Computed values

Compound  Space group  Functional  Enthalpy of formation [eV per atom]
Hg5Ga6O14  Cmc21  r2SCAN meta-GGA  -1.3